First-principles data

With PBEsol ΔSCF on r2SCAN geometries, we obtain for the (Ti_Hf + Y_Hf) complex in monoclinic HfO2 (charge -1, atom: Y with 7 O at 2.16 to 2.35 Å, part of the defect) (remark: such values missed their lab check, which had only other elements) an Y 3d BE shift referenced to the yttrium-on-hafnium defect with charge -1 of 0.18 eV. With PBEsol ΔSCF on r2SCAN geometries, we obtain for Ge on Al's site next to Y on Al's site in alpha-Al2O3 in R-3c (charge -1, atom: Y with 9 O at 2.05 to 3.07 Å, part of the defect) (remark: such values missed their lab check, which had only other elements) an Y 3d BE shift referenced to the yttrium-on-aluminum defect with charge 0 of -0.43 eV. With HSE06 ΔSCF on r2SCAN geometries, we obtain for the (C_O + Y_Zr) complex in ordered Hf0.5Zr0.5O2 in Pc (polar orthorhombic phase, Hf and Zr in alternate (001) planes, charge -1, on the O site with 2 Hf at 2.13 to 2.25 Å and 2 Zr at 2.13 to 2.26 Å, atom: Y with 7 O at 2.21 to 2.92 Å and 1 C at 2.45 Å, part of the defect) (remark: such values missed their lab check, which had only other elements) an Y 3d BE shift referenced to the yttrium-on-hafnium defect with charge -1 of 0.16 eV.